Calculated properties

| compound | space group | system | functional | result |
|---|---|---|---|---|
| Co₂ZnSn | Fm-3m | - | PBEsol+SOC | density of states within about 0.2 eV of the Fermi level 0.681 states/eV per atom; largest spin moment on one atom 0.221 μB; largest orbital moment on one atom, in size 0.013 μB |
| Nb5WSn2 | P-4m2 | - | hybrid DFT (HSE06) | density of states within about 0.2 eV of the Fermi level 0.770 states/eV per atom |
| BaRh₂Ga | R-3m | - | r2SCAN+D3(BJ) | density of states within about 0.2 eV of the Fermi level 0.668 states/eV per atom; mean Fermi velocity 3.870 10⁵ m/s |
| Ag₃Cu | P4/mmm | - | DFT (LDA) | density of states within about 0.2 eV of the Fermi level 0.283 states/eV per atom |
| Mg₂Si | P4/nmm | - | LDA+SOC | density of states within about 0.2 eV of the Fermi level 0.289 states/eV per atom |
| L10 VPt | - | +4.5% biaxial strain parallel to (100) | DFT (LDA) | density of states within about 0.2 eV of the Fermi level 0.796 states/eV per atom; mean Fermi velocity 4.254 10⁵ m/s; energy relative to the unstrained cell 100.6 meV/atom; mean in-plane stress, positive in tension 24.31 GPa |
| Y₂PtCuAl₄ | Amm2 | - | r2SCAN+SOC | density of states within about 0.2 eV of the Fermi level 0.247 states/eV per atom |
| TaPd | P4/nmm | +3% biaxial strain parallel to (001) | HISS | density of states within about 0.2 eV of the Fermi level 0.331 states/eV per atom; mean Fermi velocity 6.487 10⁵ m/s; energy relative to the unstrained cell 29.65 meV/atom; mean in-plane stress, positive in tension 9.532 GPa |